DFT results

r²SCAN gives an O atom (bonded to 2 In and 1 Zn; to 3 In and 1 Zn without the defect; 3.81 Å from the defect) at an O vacancy holding one H (charge -1; as H on metal; the missing O was bonded to 4 In; nearest metals In at 1.9 Å, In at 2.4 Å, In at 2.7 Å, In at 2.9 Å and In at 3.5 Å) in amorphous 2:1:1 indium-gallium-zinc oxide (remark: such values missed their lab check; a learned potential made the glass; it may ionize in a larger cell; metals trap two of the electrons, and in HSE06 such forms are almost never as stable as charge +1; the sign means little, as η is near 1) a ¹⁷O quadrupolar coupling constant C_Q of 3.40 MHz and an electric field gradient asymmetry parameter of 0.94. ωB97M-V//ωB97X-D3(BJ) gives the SiCl₃⁻ + OAc dissociation channel of gas-phase SiCl₃(OAc)⁻ (remark: not checked against measurements) a fragmentation energy at 0 K of 2.58 eV. r²SCAN predicts that the (C_Si–Ge_Si) defect complex in α-quartz SiO₂ (P3₂21) (charge +1, C1 symmetry, local vibrational mode: the 2nd highest of 2) has a fraction of the mode's kinetic energy localized on the defect's C atom of 0.68, a highest single-atom kinetic energy fraction of the mode among 3 O neighbors at 1.28 Å from the defect C atom of 0.14, a kinetic energy distribution (KED) fraction for the 2nd most contributing of 3 O atoms located 1.28 Å from the defect C of 0.13, a fractional contribution to the mode's kinetic energy from the 3rd largest contributor of 3 oxygen atoms 1.28 Å from the defect's carbon of 0.02 and a tilt of the defect C atom's oscillation direction away from the c-axis of 69 degrees. r2SCAN+rVV10 gives polar orthorhombic (Pca21) ZrO2 with Sb on 18.8% of the cation sites and compensating vacancies on 4.69% of the O sites (stress-free, one quasi-random Zr26Sb6O61 cell, uniform polarization reversal with oxygen crossing the cation planes, through Pbcm) (remark: this method missed its lab check; real films switch at far lower fields) a theoretical intrinsic coercivity from the steepest slope of the polarization-reversal path, forward of 16.8 MV/cm and a homogeneous-switching coercive field from the path's steepest slope, backward of 9.7 MV/cm. r²SCAN gives an O atom (bonded to 4 In; to 2 In and 1 Ga without the defect; 2.11 Å from the defect) at an O vacancy holding one H (charge -1; as H on metal; the missing O was bonded to 2 In and 1 Ga; nearest metals In at 1.6 Å, In at 2.0 Å, In at 2.9 Å, In at 3.5 Å and Ga at 3.5 Å) in amorphous InGaZnO4 of low density (5.24 g/cm³) (remark: such values missed their lab check; a learned potential made the glass; metals trap two of the electrons, and in HSE06 such forms are almost never as stable as charge +1) a ¹⁷O quadrupolar coupling constant C_Q of 2.72 MHz and an electric field gradient asymmetry parameter of 0.51. scalar-relativistic MP2 gives the V + Cr system (two neutral atoms in free space) (lowest electronic state found, relative to the separate atoms) (remark: not checked against measurements; less sure, as one determinant describes the pair poorly; far from CCSD(T), as second order isn't enough) a pair interaction energy at an interatomic distance of 1.3 Å of -5.716 eV, a pair interaction energy at an interatomic distance of 1.4 Å of -10.76 eV and a pair interaction energy at an interatomic distance of 1.5 Å of -10.79 eV. ωB97M-V//ωB97X-D3(BJ) gives gaseous CH2FCHF2 (name: 1,1,2-trifluoroethane) an energy change of the cation on relaxation from the neutral geometry of -1.12 eV. r2SCAN+rVV10 gives Sn on S's site in 3R-MoS2 (R3m) (on the 3a site with 3 Mo neighbours at a mean 2.40 Å) (remark: the spin is unsure) a number of singly occupied orbitals in the -1 charge state of 1, a number of singly occupied orbitals in the -2 charge state of 0.0 and a Sn local moment for q = -1 (PAW sphere) of 0.17 μ_B.